Simulation summary

According to GGA-PBEsol, intermetallic Ti<sub>2</sub>RuAu(110) in P4/mmm, #123 (6.4 Å slab) has a vacuum work function of 4.39 eV.
At the GGA-PBEsol level, a slab cut parallel to the (11-20) plane of Pt<sub>2</sub>ZnGe<sub>2</sub> (platinum zinc germanide) (thickness: approx. 9 Å, indexing: ordered cell, substitution: Ag for outermost Pt) shows a vacuum work function of 4.38 eV.
At the r²SCAN level, intermetallic TiTaNiAu(110) in P4mm, #99 (6.7 Å slab) shows a vacuum work function of 4.47 eV.
According to HISS, the (001) surface of Ba4In2O in I41/amd (15.2 Å film) has a vacuum work function of 2.51 eV.
According to vdW-DF-cx, a slab cut parallel to the (110) plane of intermetallic Sc<sub>2</sub>NiGa (thickness: approx. 9 Å, indexing: ordered cell, substitution: Pd for outermost Ni) has a vacuum work function of 3.90 eV.
According to r²SCAN, the (010) surface of Sc5MoN6 in C2/m (14.0 Å film) has a vacuum work function of 2.55 eV.
At the r²SCAN level, the (11-20) facet of SrPtAs (strontium platinum arsenide) in P-6m2, #187 (10.6 Å slab) shows a vacuum work function of 3.73 eV.
At the DFT-LDA level, a (11-20) film of IrCu3Al6 (about 8 Å thick, with Co for the outermost Al) shows a vacuum work function of 4.65 eV.
According to GGA-PBEsol, intermetallic Hf<sub>2</sub>TiAl<sub>3</sub>(10-10) in P6<sub>3</sub>/mmc, #194 (4.6 Å slab) has a vacuum work function of 3.98 eV.
According to GGA-PBEsol, the (100) surface of Nb3N in Pnma (5.5 Å film) has a vacuum work function of 3.76 eV.
At the GGA-PBEsol level, the (110) surface of CrPt5 in P4/mmm (7.7 Å film) (remark: doubtful) shows a vacuum work function of 5.43 eV.
At the HSE level, body-centered tetragonal Ga(110) (6.0 Å slab) shows a vacuum work function of 4.52 eV. Measurements on Ga (Cmce) find a work function of 4.11 eV (photoelectric threshold).